Calculated properties

Compound	System	Method	Remark	⁶⁷Zn NMR quadrupolar coupling parameter C_Q [MHz]
a-In-Zn-O (cation ratio In:Zn = 5:1)	Zn atom (bonded to 3 O; to 4 O without the defect; 1.71 Å from the defect) at an O vacancy (charge 0; the missing O was bonded to 2 In and 1 Zn; nearest metals Zn at 1.7 Å, In at 2.1 Å, In at 2.5 Å, Zn at 2.7 Å and In at 3.0 Å)	LAK on r2SCAN geometries	such values missed their lab check; a learned potential made the glass; it may ionize in a larger cell; the sign means little, as η is near 1	-9.3